{"formula": "gas-phase protolysis MgCp2 + CH3OH → Mg(CH3O)Cp + CpH", "xc": "r2SCAN-D4//ωB97X-D3(BJ)", "remark": "the same calculation in ωB97M-V missed its lab check on activation energies; the saddle lies below the separated products", "H(TS) − H(separated reactants) at 298 K on the singlet (S = 0) surface [kJ/mol]": 1.7}
{"formula": "W_6 on hydroxylated monoclinic HfO2(-111) (2.3 terminal, 2.3 bridging OH per nm²)", "case": "lowest total energy among the structures sampled, no cluster-surface reaction", "xc": "DFT (PBEsol)", "remark": "the same calculation in r2SCAN+rVV10 missed its lab check; rests on an intact structure that is metastable against reacting with the surface; a lower structure may have been missed", "energy per atom to break the cluster up completely into isolated adatoms on the surface [eV]": 3.28, "energy per metal atom referenced to the bulk phase of the metal [eV]": 2.97, "binding energy per atom relative to free atoms (positive = bound) [eV]": 6.17}
{"formula": "a-In–Ga–Zn–O with cation ratio In:Ga:Zn = 1:2:1", "case": "O atom (bonded to 1 In, 1 Ga and 1 Zn; 3.73 Å from the defect) at interstitial H (charge +1; as a hydroxyl; nearest metals Ga at 2.3 Å, In at 2.6 Å, Ga at 2.8 Å, Ga at 2.8 Å and Ga at 2.9 Å)", "xc": "LAK on r2SCAN geometries", "remark": "such values missed their lab check; a learned potential made the glass", "¹⁷O QCC (C_Q) [MHz]": 4.96}
{"formula": "F-43m AlP containing 7.6×10²⁰ cm⁻³ of Zn_Al defects (3.12% of Al sites)", "case": "periodically repeated neutral dopants, lattice constants fixed at the undoped r2SCAN values, no SOC", "xc": "TASK on r2SCAN geometries", "remark": "not checked against measurements", "Fermi level position below the valence band maximum [eV]": 0.116, "distance of the Fermi level below the bottom of the conduction band [eV]": 2.546}
{"formula": "(010) surface of NiSi (indexed in Pnma with b as the shortest axis), initially clean, following adsorption of 0.9 oxygen atoms per nm²", "case": "removal of one surface atom as NiO(g), 1.13 nm² surface cell", "xc": "RPBE//r2SCAN+rVV10", "remark": "not checked against measurements; a rebuilt layer, which a real surface needn't reach; an upper bound; the starting surface has a lower form", "removal energy at the easiest site found, with any ligands taken from the surface [eV]": 6.40}
{"formula": "bare 4H-SiC(11-20)", "case": "etch step CHF3(g) → CF2 (on 1 C and 1 Si) + F (on 1 Si) + H (on 1 C) (CHF3 breaking its C-F bond), 1.07 nm² cell", "xc": "rev-vdW-DF2//r2SCAN+rVV10", "remark": "not checked against measurements", "ΔE_ads before reaction (negative if bound) [eV]": -0.35, "product energy with respect to the separated reactants [eV]": -3.01}
{"formula": "beta-Ga2O3", "sg": "C2/m", "case": "Ge on Ga's site next to N on O's site, charge +1, spin 1/2, on the Ga site with 4 O at a mean 1.84 Å and the O site with 3 Ga at a mean 1.87 Å, about C1 symmetry, nucleus: O with 3 Ga at 1.84 to 1.94 Å, 2.93 Å from the atom with the most spin", "xc": "hybrid DFT (HSE06)", "isotropic hyperfine parameter a for ¹⁷O [MHz]": -4.54, "anisotropic ¹⁷O hyperfine coupling constant b (A∥ = a + 2b) [MHz]": -4.91, "oxygen-17 quadrupole coupling constant (QCC) [MHz]": 6.16, "ηQ": 0.10, "local spin population from Voronoi analysis [electrons]": 0.026, "s-projected spin magnetization within the atom's PAW sphere [electrons]": 0.001}
{"formula": "SiHBr3 adsorbed on the Si-terminated Mo5Si3(110) surface", "xc": "detailed balance with unit sticking on rev-vdW-DF2", "remark": "this method missed its lab check on binding energies", "log10 of the thermal desorption rate constant k_des in s⁻¹ at 200 °C": 11.4, "log10 of the thermal desorption rate constant k_des in s⁻¹ at 300 °C": 12.3, "log10 of the thermal desorption rate constant k_des in s⁻¹ at 400 °C": 12.8}